DFT results

bare Ir(111) slab, surface Ir atom (bonded to 9 Ir, and to W of the adsorbate; level with the adsorbate-free surface's top heavy atom) beside the adsorbed product of the step W(CO)6 → W(CO)5* + CO*, coverage 0.98 per nm²; r²SCAN+rVV10 (remark: the product may have lower forms); shortest Ir-Ir bond distance 2.65 angstrom; max. Ir-Ir bond distance 2.82 angstrom; substrate–adsorbate bond distance d(Ir–W) 2.63 angstrom